Computed values

Q: What does r²SCAN ΔSCF on r²SCAN+rVV10 geometries give for a Cl atom (bonded to 3 W of the surface; one of 3 alike) of the adsorbed product of the step TiCl2* → TiCl* + Cl* (earlier: TiCl4 dissociates at its bond to Cl, then the fragment gives Cl to the face) on clean W(110) (adsorbed at an areal density of 0.88/nm²) (remark: not checked against measurements; the product may have lower forms)?
A: The core-level Cl 2p3/2 binding-energy shift (relative to Cl bonded to Ti in gaseous TiCl4, after adding the adsorbate-free surface's work function) is -1.52 eV, the initial-state part of the Cl 2p3/2 shift (relative to Cl bonded to Ti in gaseous TiCl4, after adding the adsorbate-free surface's work function) is 1.18 eV and the final-state (screening) part of the Cl 2p3/2 shift (relative to Cl bonded to Ti in gaseous TiCl4, after adding the adsorbate-free surface's work function) is -2.70 eV.

Task: estimate the PBEsol ΔSCF on r²SCAN+rVV10 geometries result for a Cl atom (in Cl2MoO; bonded to Mo, and to Ti of the surface; Cl-Mo 2.44 Å, Cl-surface Ti 2.58 Å) of reacted MoOCl4 (split into Cl2Mo (on Si and Ti), O (on Si and Ti) and 2 × Cl (on Ti)) on bare C54-TiSi2(001) (coverage 0.64 per nm²) (remark: not checked against measurements; the thin slab distorts; the surface is metastable, as it has a lower form; other products may be lower).
Answer: core-level Cl 2p3/2 binding-energy shift (relative to Cl bonded to Mo in gaseous MoOCl4, after adding the adsorbate-free surface's work function) -3.56 eV